Within GGA-PBEsol, LiTiSe2 (R-3m) (on the lattice of LiCrSe2) is found to have a density of states within about 0.2 eV of the Fermi energy of 0.518 states/eV per atom, an average Fermi velocity of 2.775 10⁵ m/s, a near-EF spin polarization of 29.78 % and a largest single-site spin moment (m_max) of 0.530 Bohr magnetons.
Within LAK, MnP-type ZrTe (2 GPa) is found to have a density of states within about 0.2 eV of the Fermi energy of 0.375 states/eV per atom.